fluorine-passivated α-Al2O3(0001) with 10.2 fluorine atoms per nm², ligand transfer F* + BCl3 → Cl* + BFCl2, which hands Cl to a top Al atom (originally bonded to 2 O and 2 F; already with 1 Cl in place of as many F), 1.37 nm² cell
functional: RPBE//r²SCAN+rVV10
remark: r2SCAN+rVV10 missed its lab check on barriers; a lower path may exist; the saddle may be that of another motion; the starting surface has a lower form
E_a from the adsorbed state: 2.81 eV
ΔE_TS (relative to the separated reactants): 3.24 eV
E_a,rev (from the adsorbed products): 2.19 eV
effective barrier including desorption, defined as the largest rise from any state to a later state: 3.24 eV

rutile SnO2 (110) with no adsorbates, reaction Hf(NMe2)4 → Hf(NMe2)3* + NMe2* (dissociative adsorption), 1.29 nm² cell
functional: RPBE//r²SCAN+rVV10
remark: r2SCAN+rVV10 missed its lab check on barriers; a higher saddle may lie on the way; an electron probably moves on adsorption; charge probably enters the slab's conduction band, so it's sensitive to the k-mesh and method; its electronic state is in doubt; sensitive to the slab's thickness; the saddle covers only a later part of the step; the surface has already gained unpaired spins
E_a from the adsorbed state: 0.07 eV